Simulation summary

With DFT (PBEsol), we obtain for TiV3O6 in No. 146 ((0001)-plane biaxial strain: -0.5%) a density of states at the Fermi level of 0.584 states/eV per atom, a spin polarisation near the Fermi level of 40.04 %, a largest spin moment on one atom of 1.185 μB, an energy relative to the unstrained cell of 0.456 meV/atom and a mean in-plane stress, positive in tension of -1.486 GPa. With DFT-LDA, we obtain for PbGe in No. 194 (at 4.5 GPa) a density of states at the Fermi level of 0.507 states/eV per atom. Calculations on Ta3Ir3Ge2Si in No. 174 with LDA (VWN) yield a density of states at the Fermi level of 0.897 states/eV per atom. Calculations on LaCuO2 in No. 156 with DFT-LDA yield a density of states at the Fermi level of 0.184 states/eV per atom and a mean Fermi velocity of 1.678 10⁵ m/s.